WC-type MoP, (11$\bar{2}$0)-oriented surface, 8.0 Å thick film by DFT-PBEsol → work function 4.56 eV
Al$_{4}$InN$_{6}$Sc [#8], cadmium-on-aluminum substitution (CdAl) (site 2 of 2), dopant: Cd, 8.33% by DFT-PBE → net spin moment of the cell 0.999 μB, largest spin moment on one atom 0.263 μB
ordered Ge$_{0.5}$Sn$_{0.5}$O$_{2}$ [#31] by DFT-PBE (remark: doubtful: it includes the strain energy of another functional's geometry) → formation energy -1.41 eV per atom
otavite (CCdO$_{3}$) by DFT (LDA) → hole mass (harmonic mean over directions) 1.552 m_e
Hf$_{2}$ReZn [#225] by DFT-PBEsol → density of states within about 0.2 eV of the Fermi level 0.511 states/eV per atom, mean Fermi velocity 3.970 10⁵ m/s
InSbSe$_{3}$, sheet by DFT-r2SCAN (remark: doubtful) → ionization potential 6.05 eV
ordered Zr$_{0.25}$Ti$_{0.75}$O$_{2}$ [#121] by MACE-MPA-0 (machine-learned potential) (remark: doubtful: the cell and its end members may not have kept one structure) → energy of mixing from ZrO2 and TiO2 in the P42/nmc structure -3.606 meV/atom
LuGaO3 [C2/m], (001) surface, 6.0 Å film by DFT-r2SCAN → ionization potential 6.62 eV
PbHgTe2 [R3m] by optB86b-vdW → mean electron effective mass 0.27 electron masses
Ge$_{2}$IrPt [#31], (100)-oriented surface, 5.5 Å thick film by DFT-PBEsol → surface energy 1.72 J/m²
Sc2ZrAs2Se2 [Pmmm] by DFT (LDA) → density of states within about 0.4 eV of the Fermi level 0.364 states/eV per atom
Fe$_{6}$Ge$_{2}$SiSn$_{3}$ [#156] by PET-OMat-S (machine-learned potential) → shear modulus (Hill average) 58.81 GPa, Young's modulus (Hill average) 149.0 GPa, highest zone-centre vibration of the computed cell 324.1 cm⁻¹, energy of mixing from Fe2SnGe and Fe2SnSi in the P-6m2 structure -5.153 meV/atom
α-F$_{2}$HK, neutral missing potassium atom (VK), periodic cell with 32 atoms by DFT-PBEsol → calculated widest gap near the Fermi level 7.280 eV, calculated gap between filled and empty levels 0.000 eV
CMoW [#14] by DFT-PBE (remark: doubtful: it includes the strain energy of another functional's geometry) → formation energy -0.13 eV per atom
KS$_{2}$Y [#166], (11$\bar{2}$0)-oriented surface, 8.1 Å thick film by DFT-PBE → electron affinity 2.18 eV
ordered CuAl$_{0.5}$Ga$_{0.5}$O$_{2}$ [#164], (11$\bar{2}$0)-oriented surface, 5.9 Å thick film by r2SCAN+D3(BJ)-ATM → ionization potential 4.79 eV